crystal & symmetry & method & ΔH$_f$ [eV atom⁻¹] \\
\hline
tetragonal lead lanthanum bismuth oxide (Pb$_2$LaBiO$_6$) & P4/mmm, tetragonal & DFT-PBE & -1.34 \\